Compound  Case  Method  Remark  O–H bond length in charge state +3 [Å]  O-H stretch harmonic vibrational frequency in the +3 charge state [cm^-1]  O-H stretch wavenumber with anharmonic correction, charge +3 [cm^-1]  Harmonic ν̃(O–D) for defect charge +3 [cm^-1]  Anharmonic O-deuterium stretching vibrational frequency in the +3 charge state [cm^-1]
V_O with added H near the a-HfO2/a-SiO2 interface  within non-crystalline HfO2, 5.5 Å from interface no. 1  DFT (r2SCAN)  one site in one model; the passivant doesn't stay bonded at the defect; this method missed its lab check  1.020  2608  2014  1898  1581